DFT results

At the DFT-HSE06 level, Mn on Si's site in 4H-SiC [P63mc] (4H polytype, charge +1, spin 1, on the hexagonal site of Si, about C3v symmetry, nucleus: C with 4 Si at 1.88 to 1.90 Å, 4.73 Å from the atom with the most spin, mean of 3 alike) (remark: may be spin-contaminated) shows an isotropic HFCC for ¹³C of -0.77 MHz, a dipolar ¹³C hyperfine coupling constant T (A∥ = a_iso + 2T) of -0.40 MHz, a Voronoi spin population of the atom of -0.011 electrons and a l = 1 component of the spin population in the atom's PAW sphere of -0.007 electrons.
According to DFT-HSE06, a vacancy of C next to a vacancy of C in C [Fd-3m] (charge +1, spin 1/2, about Cs symmetry, nucleus: C with 4 C at 1.54 to 1.57 Å, 2.44 Å from the atom with the most spin, mean of 2 alike) (remark: may be spin-contaminated) has an isotropic HFCC for ¹³C of 20.7 MHz, a dipolar ¹³C hyperfine coupling constant T (A∥ = a_iso + 2T) of 2.91 MHz, a Voronoi spin population of the atom of 0.023 electrons, an atomic s spin population ρ_s (PAW sphere) of 0.003 electrons and a l = 1 component of the spin population in the atom's PAW sphere of 0.014 electrons.